When Ir2ZnIn4 (#166) is calculated with r2SCAN, the Drude plasma frequency is 4.93 eV, the r.m.s. Fermi speed is 6.83 ×10⁵ m/s, the λ × ρ_0 is 14.8 ×10⁻¹⁶ Ω m², the ħω_p,min is 4.37 eV, the plasma frequency along the direction where it is highest is 5.19 eV and the ρλ along the most favorable axis is 13.9 ×10⁻¹⁶ Ω m².
We ran r2SCAN on BaSrMnZn2As2O2 (#107) and found that its minimum Mn–O interatomic distance is 2.09 Å, its minimum Zn–As interatomic distance is 2.55 Å, its minimum Sr–O interatomic distance is 2.61 Å and its minimum Ba–O interatomic distance is 2.78 Å.